{"formula": "AlTi2N", "sg": "#194", "case": "MAX phase, relaxed shear along [-12-10] on (10-10)", "xc": "DFT (r2SCAN)", "lowest phonon frequency on a small supercell's q-grid at shear strain γ = 24.5% (zone-center acoustic modes omitted, negative for an unstable mode) [THz]": 2.51}
{"formula": "amorphous Ga-Zn-O with Ga:Zn = 1:2", "case": "O atom (bonded to 1 Ga and 3 Zn; 3.30 Å from the defect) at an O vacancy with one H 2.6 Å away (charge -1; as H on metal; the missing O was bonded to 4 Zn; the metals nearest to the vacant site are Zn at 1.5 Å, Zn at 1.6 Å, Zn at 1.8 Å, Zn at 2.1 Å and Zn at 3.5 Å)", "xc": "DFT (r2SCAN)", "remark": "not checked against measurements; a learned potential made the glass; metals trap two of the electrons, and in HSE06 such forms are almost never as stable as charge +1; without the cell's charged background, about 0.2 eV higher per unit of positive charge; with the core hole its sign may differ", "O 1s BE shift (initial state only) vs. mean O BE of the defect-free film [eV]": 0.17, "ΔE_B(O 1s, initial state) with respect to the same site in the defect-free cell [eV]": -0.26}
{"formula": "the reaction SiH3Cl* → SiH2Cl* + H* on Ni/Si-terminated NiSi(111) precovered with 1.9 (Cp) per nm²", "case": "1.54 nm² cell", "xc": "RPBE//rev-vdW-DF2", "remark": "not checked against measurements; an adsorbed state may be short-lived", "surface reaction energy ΔE, each adsorbate in its own cell [eV]": -1.38}
{"formula": "α-Ti", "sg": "P63/mmc", "case": "Ta migration by the vacancy mechanism, path: the lowest for long-range travel, on Ti's site, paired with a vacancy of Ti", "xc": "DFT-PBEsol", "remark": "a rival form or path lies close; this method missed its lab check", "ΔV_m (> 0 if the migration barrier rises under compression) [Å3]": -3.0, "∂E_m/∂ε_biax in the (001) plane, tensile strain positive [meV/%]": 32, "smallest signed change in migration barrier per unit tensile strain over all orientations, uniaxial stress along [100] [meV/%]": -7, "max. dE_m/dε over orientations (uniaxial stress ∥ [100], tensile ε > 0) [meV/%]": 41}
{"formula": "amorphous Ga-Zn-O with Ga:Zn = 1:5", "case": "Zn atom (bonded to 4 O at 1.94 to 2.13 Å) (the higher in coupling of 2 such), quenched structure 3, no defects", "xc": "HSE06 on r2SCAN geometries", "remark": "such values missed their lab check; a learned potential made the glass", "C_Q(⁶⁷Zn) [MHz]": 39.2}
{"formula": "4H-silicon carbide", "sg": "#186", "case": "C-site P neighboring the H interstitial (P_C–H_i), at the k site of the C sublattice, magnetization 1 μB (charge state +1) and 0 μB (charge state 0), metastable geometry in charge state +1", "xc": "hybrid DFT (HSE06)", "remark": "one charge is never the lowest (negative U)", "(+/0) CTL above the VBM [eV]": 0.43, "(+/0) CTL below the CBM [eV]": 2.71}
{"formula": "TiN(111) surface with every next-layer N site taken by O and H bound to one O in three", "case": "reaction O-H* + ZnEt2 → O-ZnEt* + C2H6 (first ligand exchange), 0.93 nm² surface cell", "xc": "r2SCAN+rVV10", "transition-state interatomic distance of the H–C bond made in the reaction [Å]": 1.50, "transition-state interatomic distance of the Zn–O bond made in the reaction [Å]": 2.51, "transition-state interatomic distance of the O–H bond broken in the reaction [Å]": 1.15, "transition-state interatomic distance of the Zn–C bond broken in the reaction [Å]": 2.09, "lower limit of the transition-state imaginary frequency [1/cm]": 670}
{"formula": "Ru(0001) with a (2×2) O adlayer at quarter-monolayer coverage in hcp hollows", "case": "gain peak (mostly the antisymmetric C-H stretch of CH3 bonded to In) in the infrared difference spectrum (after less before, reacting groups only, field normal to the surface, 20 cm-1 line width) of the step InMe3 → InMe2* + Me*, cell area 1.0 nm²", "xc": "r2SCAN+rVV10", "remark": "such values missed their lab check in r2SCAN+rVV10; the product may have lower forms", "harmonic frequency [1/cm]": 3136}
{"formula": "bare cobalt (0001) substrate", "case": "band of the symmetric Co-O stretch of O bonded to three Co and Mo (mixed with the Mo-O stretch of O bonded to three Co and Mo; one mode per cell) at the reacting site after the step MoOCl4 → MoOCl3* + Cl*, cell area 0.8 nm²", "xc": "r2SCAN+rVV10", "remark": "the product may have lower forms", "average length of the stretching bonds [Å]": 2.035, "Cartesian harmonic force constant k coupling the two atoms along their bond [eV/Å²]": 3.3, "participation of the named motion in the band [%]": 73}
{"formula": "gas-phase ion-pair formation e⁻ + WCl5(NMe3) → WCl4(NMe3)⁺ + Cl⁻ + e⁻", "xc": "ωB97M-V//ωB97X-D3(BJ)", "remark": "not checked against measurements", "E_th (thermochemical, 0 K) [eV]": 6.35}
{"formula": "HfCp(NMe2)3 adsorbed on bare GaN(10-10)", "case": "coverage 0.55 per nm², reacted: split into HfC9H17N2 (on Ga and N) and C2H6N (on Ga), 4 Hf-C and 1 Hf-N bonds opened", "xc": "r2SCAN+rVV10", "remark": "not checked against measurements; other products may be lower", "E_ads for reactive adsorption from the gas phase (negative if exothermic) [eV]": -3.88}
{"formula": "molybdenum", "sg": "#229", "case": "F randomly substituted for Mo, N_defects/N_sites = 3.0/100", "xc": "DFT-PBEsol", "remark": "many defects may have changed form on relaxing", "typical nearest-neighbor distance d(F–F) [Å]": 5.75, "typical nearest-neighbor distance from F to Mo [Å]": 2.19, "typical nearest-neighbor distance d(Mo–Mo) [Å]": 2.67}
{"formula": "elementary step RhCl(CO)2* → RhCl(CO)* + CO* on Rh(211) at an Cl precoverage of 5.6 nm⁻²", "case": "surface cell area 1.07 nm²", "xc": "RPBE//rev-vdW-DF2", "remark": "the layer rearranges into a higher form than its reference, and a lower one may exist; any barrier to entering the layer is left out", "transition-state energy referenced to the vapor-phase reactant [eV]": -0.37}
{"formula": "amorphous phase of In-Ga-Zn-O with 10:1:1 cation stoichiometry", "case": "O atom (bonded to 3 In at 2.07 to 2.15 Å), quenched structure 6, no defects", "xc": "DFT (r2SCAN)", "remark": "such values missed their lab check; a learned potential made the glass", "¹⁷O quadrupole coupling C_Q (eQV_zz/h) [MHz]": 2.92, "quadrupolar asymmetry parameter η_Q": 0.86}
{"formula": "the reaction Si2H6* + Br* → SiH3SiH2* + HBr* on Si-terminated Mo3Si(110) precovered with 7.4 Br per nm²", "case": "1.35 nm² cell", "xc": "harmonic transition-state theory on rev-vdW-DF2", "remark": "this method missed its lab check on clean surfaces' barriers; the layer rearranges into a higher form than its reference, and a lower one may exist; the barrier may be too low, as DFT didn't follow the whole path", "log10 of the forward rate constant in s⁻¹ at 200 °C, per site at unit coverages": -2.5, "log10 of the forward rate constant in s⁻¹ at 300 °C, per site at unit coverages": -0.1, "log10 of the forward rate constant in s⁻¹ at 400 °C, per site at unit coverages": 1.5}
{"formula": "alpha-quartz SiO2", "sg": "P3221", "case": "Al on Si's site next to Zr on Si's site, charge 0, spin 1/2, about C1 symmetry, nucleus: O with 1 Al at 1.80 Å and 1 Zr at 2.03 Å, with the most spin", "xc": "hybrid DFT (HSE06)", "remark": "HSE06, which gave the structure, may spread the hole too far", "local p-channel spin population (PAW-sphere projection) [electrons]": 0.571}